First-principles data

TaVPt2 (P4/mmm)
functional: RPA@r2SCAN
ΔH_mix relative to VPt (P4/mmm) and TaPt (P4/mmm): -17.10 meV per atom